Simulation summary

MnCoCuGe2 (P3m1, #156)
functional: r²SCAN
density: 7.62 g/cm3
E_hull (compound itself excluded from the hull): 63 meV atom⁻¹
energy of cohesion: 4.00 eV/atom
electronic density of states at the Fermi level N(E_F): 0.33 per eV per atom